First-principles data

[r2SCAN meta-GGA] HfZn8 intermetallic (I4/mmm, no. 139), C_i^{0}, Hf-rich limit, 27-atom supercell: energy of formation = 1.21 eV
[PET-OMAD-S (machine-learned potential)] AuCuInSn3 intermetallic (P3m1, no. 156), V_Cu^{0} (next to 2 In and 6 Sn), 36 atoms per supercell, pure elements as reference: energy of formation = 0.11 eV
[OFR2] scandium antimonide ScSb (P6_3/mmc, no. 194), Ar_i^{0}, Sb-rich limit, 32-atom supercell (remark: doubtful: it includes the strain energy of another functional's geometry): energy of formation = 6.09 eV
[HSE06 hybrid DFT] lanthanum osmium boride LaOs2B2 (Fddd, no. 70), V_B^{0}, 30 atoms per supercell, pure elements as reference (remark: doubtful: it includes the strain energy of another functional's geometry): energy of formation = 3.69 eV
[rVV10] Ge2BiGaTe5 (R3m, no. 160), V_Ge^{0} (site 2 of 2), 36 atoms per supercell, pure elements as reference (remark: doubtful): energy of formation = 0.90 eV
[HSE06 hybrid DFT] magnesium cadmium mercury telluride MgCd2HgTe4 (Pm, no. 6), V_Te^{0} (next to 3 Cd and 1 Mg), 32 atoms per supercell, pure elements as reference: energy of formation = 3.18 eV
[r2SCAN meta-GGA] yttrium vanadium oxide Y6VO12 (R-3, no. 148), Li_i^{0}, 38 atoms per supercell, pure elements as reference: energy of formation = -3.39 eV
[r2SCAN meta-GGA] Ti5Ir6Zn intermetallic (C2/m, no. 12), Zn_Ir^{0} (next to 4 Ir, 6 Ti and 2 Zn), 24 atoms per supercell, pure elements as reference: energy of formation = 1.42 eV
[SOGGA11] Y3Sc2 intermetallic (R-3m, no. 166), V_Y^{0} (next to 3 Sc and 9 Y), Y-rich limit, 35-atom supercell (remark: doubtful: it includes the strain energy of another functional's geometry): energy of formation = 1.13 eV
[r2SCAN meta-GGA] Sn3Ge2Si3 (P3m1, no. 156), V_Si^{0} (site 3 of 3), 32 atoms per supercell, pure elements as reference: energy of formation = -0.13 eV
[MACE-MPA-0 (machine-learned potential)] Mn10Ge3Si3 (P-62m, no. 189), N_i^{0}, 32 atoms per supercell, pure elements as reference: energy of formation = -0.63 eV
[AM05] RbSnBi (P63mc), neutral Sn vacancy, 24-atom cell, from the pure elements (remark: doubtful: it includes the strain energy of another functional's geometry): energy of formation = 1.25 eV
[r2SCAN meta-GGA] La6As2P3Se (P-1, no. 2), H_i^{0}, 36 atoms per supercell, pure elements as reference: energy of formation = 0.20 eV
[HSE06 hybrid DFT] Ta3W3Mo2 (Amm2), neutral Mo vacancy (next to 2 Mo, 4 Ta and 2 W), 32-atom cell, from the pure elements (remark: doubtful: it includes the strain energy of another functional's geometry): energy of formation = 4.53 eV
[GGA-PBEsol] zirconium tantalum molybdenum sulfide ZrTa2MoS8 (Pmm2, no. 25), V_Ta^{0} (site 2 of 2), 24 atoms per supercell, pure elements as reference (remark: doubtful: it includes the strain energy of another functional's geometry): energy of formation = 6.28 eV
[r2SCAN-L] chromium fluoride CrF5 (C2/c, no. 15), V_F^{0} (site 3 of 3), Cr-rich limit, 36-atom supercell (remark: doubtful: it includes the strain energy of another functional's geometry): energy of formation = -2.04 eV